Simulation summary

Within the study of adsorption in BEEF-vdW (on RPBE's structures), the (20-1) surface of Hf2NiSi2 in C2/m is found to have a standard deviation of the oxygen adsorption energy over the BEEF-vdW ensemble of 0.32 eV, a standard deviation of the carbon adsorption energy over the BEEF-vdW ensemble of 0.30 eV and a BEEF-vdW ensemble uncertainty in the adsorption energy difference between C and O of 0.38 eV.

Within DFT (r2SCAN), Ti8Pb in I4/mmm is found to have a formation energy per atom of 0.0 eV per atom.

Co2VTe2 in Pnma, #62 was studied in r²SCAN+rVV10, where its interlayer slip barrier per unit area equals 1.59 meV/Å² and its interlayer sliding barrier (at the harder gap if there are two) equals 1.59 meV/Å².

CaB2C6 in Amm2, #38 was studied in DFT (r2SCAN), where its bulk modulus B equals 139 GPa.